DFT results

## potassium gadolinium telluride (KGdTe4) in P4/nbm, (100) face, 6.7 Å film
r2SCAN meta-GGA results
computed VBM–CBM gap: 1.1 eV

## lithium tantalum bismuth oxide (Li2TaBiO6) in R3, W replacing Ta (W_Ta), 1 in 4
DFT (PBEsol) results
substitution energy: 1.8 eV

## cadmium gallium hafnium oxide (Cd3Ga2HfO8) in P1
HISS results
computed maximum gap around the Fermi energy: 3.621 eV
computed E_gap (HOMO-LUMO): 3.621 eV

## rhodium germanide (RhGe4) in P3121, (10-10) face, 8.9 Å film
HSE06 hybrid DFT results
remark: doubtful: it includes the strain energy of another functional's geometry
specific surface energy: 1.1 J m⁻²